{"formula": "Al3CoRu2", "sg": "P4/mmm", "case": "(101)-oriented surface, film 5.6 angstroms in thickness", "xc": "HSE06", "remark": "doubtful: the cells may be in different spin or electronic states, so their differences needn't come from the stated change", "near-Fermi-level density of states (DOS, window half-width ≈ 0.2 eV) [states/eV per atom]": 0.487}
{"formula": "GaAlFeTa6", "sg": "P-6", "xc": "LDA", "near-Fermi-level density of states (DOS, window half-width ≈ 0.4 eV) [states/eV per atom]": 0.608}
{"formula": "NiPd3Pt4Bi8", "sg": "P-3m1", "xc": "r²SCAN", "near-Fermi-level density of states (DOS, window half-width ≈ 0.4 eV) [states/eV per atom]": 0.483, "energy of mixing ΔE_mix (reference states: NiPtBi2 and PdPtBi2, both in space group P-3m1) [meV atom⁻¹]": 7.236}
{"formula": "TaTiN", "sg": "P3m1", "xc": "mBEEF", "near-Fermi-level density of states (DOS, window half-width ≈ 0.4 eV) [states/eV per atom]": 0.271}
{"formula": "ordered CsHgBrI1.5Cl0.5", "sg": "Pm", "xc": "LDA", "remark": "doubtful: it includes the strain energy of another functional's geometry", "heat of formation [eV/atom]": -1.20}
{"formula": "Pd2ScMg2", "sg": "P-3m1", "xc": "PET-OMAD-S (machine-learned potential)", "second-order elastic constant C44 [GPa]": 31.32, "Voigt-Reuss-Hill Poisson ratio ν_VRH": 0.335, "longitudinal wave velocity of the polycrystalline aggregate [km/s]": 4.741, "polycrystalline transverse sound velocity [km/s]": 2.364, "Debye temperature from elastic wave velocities [K]": 295.3}
{"formula": "In3SbS6", "sg": "P2_1/m", "case": "Pb_Sb, sublattice concentration 1/4", "xc": "HSE06", "remark": "doubtful: it includes the strain energy of another functional's geometry", "ΔE_sub [eV]": 0.42}
{"formula": "CoY2MgO6", "sg": "R-3", "case": "(11-20)-oriented surface, film 5.4 angstroms in thickness", "xc": "HSE06", "magnetic moment per atom [μ_B/atom]": 0.30}